rhombohedral YMg<sub>2</sub>AsO<sub>6</sub> (R3, rhombohedral), R3 chemical order, 23% hetero-pairs by AM05 (remark: doubtful: it includes the strain energy of another functional's geometry) → E<sub>rel</sub> (reference: R3 ordering, 100% unlike pairs) -4.959 meV/atom
ScTi2VO6 (R3), R3 order with 88% unlike pairs by mBEEF (remark: doubtful: it includes the strain energy of another functional's geometry) → E<sub>rel</sub> (reference: R3 ordering, 100% unlike pairs) 5.437 meV/atom
KYIn2Cl6 (R3), R3 order with 40% unlike pairs by HSE (remark: doubtful: it relaxed to a cell whose proportions differ from the given one's by over 8%) → E<sub>rel</sub> (reference: R3 ordering, 100% unlike pairs) 5.422 meV/atom
Mg2AgO6I (R3), R3 order with 88% unlike pairs by HSE (remark: doubtful: it includes the strain energy of another functional's geometry) → E<sub>rel</sub> (reference: R3 ordering, 100% unlike pairs) 15.82 meV/atom
NaLiTa2O6 (R3), R3 order with 46% unlike pairs by SevenNet-l3i5+D3(BJ) (machine-learned potential) → E<sub>rel</sub> (reference: R3 ordering, 100% unlike pairs) 21.70 meV/atom
rhombohedral AlCr<sub>2</sub>YO<sub>6</sub> (R3, rhombohedral), R3 chemical order, 12% hetero-pairs by TM (remark: not the ground state; doubtful: it includes the strain energy of another functional's geometry) → E<sub>rel</sub> (reference: R3 ordering, 100% unlike pairs) -1.981 meV/atom
NaLu2NbO6 (R3), R3 order with 75% unlike pairs by GGA-PBEsol → E<sub>rel</sub> (reference: R3 ordering, 100% unlike pairs) -16.36 meV/atom